{"compound": "NiAs/3C-SiC (110)", "method": "DFT-r2SCAN", "specific interface energy γ_i [J m⁻²]": 2.02}
{"compound": "Yb on CdTe(001)", "method": "r2SCAN with HSE06 band edges", "remark": "this method failed a lab check: a barrier's change between two contacts on one III–V crystal; this method failed a lab check: a barrier's change between two nitrides or other such compounds on Si or Ge", "barrier height Φ_Bn [eV]": -0.42, "barrier height Φ_Bp [eV]": 1.66}
{"compound": "Ta2Ni (110) with a NbB2 (10-11) overlayer", "method": "r2SCAN+rVV10", "work of separation [J m⁻²]": 4.76, "minimum interfacial distance [Å]": 2.23, "ΔΦ (film relative to the substrate) [eV]": 0.45}
{"compound": "TiO2 (110) (P42/mnm) with an Au (111) overlayer", "method": "r2SCAN+rVV10", "remark": "this method failed a lab check: work of separation", "work of separation [J m⁻²]": 0.57}
{"compound": "Ta5Si3/Si (001)", "method": "DFT-r2SCAN", "specific interface energy γ_i [J m⁻²]": 1.63}
{"compound": "IrGe/AlGaN2 (10-10)", "method": "DFT-r2SCAN", "specific interface energy γ_i [J m⁻²]": 1.69}
{"compound": "HfS2 (0001) with a Te (10-10) overlayer", "method": "r2SCAN+rVV10", "work of separation [J m⁻²]": 0.23, "minimum interfacial distance [Å]": 3.34, "interface dipole potential [eV]": -0.28}
{"compound": "PdSi on Si(110), with segregated Te", "method": "r2SCAN with HSE06 band edges", "remark": "this method failed its lab check", "barrier height Φ_Bn [eV]": 0.34, "barrier height Φ_Bp [eV]": 0.77}
{"compound": "Si-site N at the interface of TiSi2(311) (C54 structure) with silicon (111)", "system": "1.3×10¹⁴/cm²", "method": "DFT-r2SCAN", "remark": "another sort of site lies lower; the contact is strongly strained; an idealized interface; this method failed its lab check", "dopant segregation energy (interface minus Si bulk) [eV]": -2.16, "E_interface − E_bulk(C54-TiSi2) of the dopant [eV]": -2.21, "difference in impurity formation energy, bulk C54-TiSi2 minus bulk Si [eV]": 0.05}
{"compound": "MoTe2 monolayer with a Ca(OH)2 (0001) overlayer", "method": "r2SCAN+rVV10", "remark": "an idealized interface; this method failed its lab check", "frozen-ion inverse interfacial capacitance [m²/F]": 7.7, "frozen-ion interfacial contribution to the equivalent oxide thickness [Å]": 2.6}
{"compound": "amorphous Si0.6Mg0.4O1.6 on GaN", "method": "DFT-r2SCAN", "remark": "a learned potential made the glass", "dielectric film density [g cm⁻³]": 2.463, "electronic dielectric constant of the gate insulator": 2.311}
{"compound": "P212121 BaSiO3(001) on F-43m ZnS(110)", "method": "r2SCAN+rVV10", "work of separation [J m⁻²]": 0.87, "minimum interfacial distance [Å]": 2.01, "interface dipole potential [eV]": -2.33}